1. ruthenium growth on Ru(0001) by thermal ALD with sequential pulses of Ru(COD)(CO)3, HI and H2, doses: 10 Pa for 2 s then 100 Pa for 10 s then 100 Pa for 10 s, with 5 s purges, cod: 1,5-cyclooctadiene: a mean-field microkinetic model on r²SCAN+rVV10//rev-vdW-DF2 (worse than guessing on published processes) (remark: this model missed its lab check; the model has no sink for the precursor's carbon, so any that stays limits growth; self-limited growth, with solid C favoured) net Ru growth per cycle (400 °C) 1.1 atoms/nm²
2. RuSi deposition on (110)-oriented, Ru/Si-terminated CsCl-type RuSi by thermal ALD with RuCl4 dosed before SiH3CH3, doses: 10 Pa for 2 s then 100 Pa for 10 s, with 5 s purges: a mean-field microkinetic model on r²SCAN+rVV10//rev-vdW-DF2 (worse than guessing on published processes) (remark: this model missed its lab check; growth from the precursor alone may be false; the precursor may be bound too weakly, as this method favours another spin; saturation is unsure, as dense layers rebuild the surface; unlimited, CVD-like growth from an endless supply of gas, off the film's composition, with solid C favoured; the amount may depend on the film's assumed reach; the outcome rests on a by-product's vapour pressure, which is very unsure) net Ru growth per cycle (400 °C) 7.7 atoms/nm², net Si growth per cycle (400 °C) 12 atoms/nm²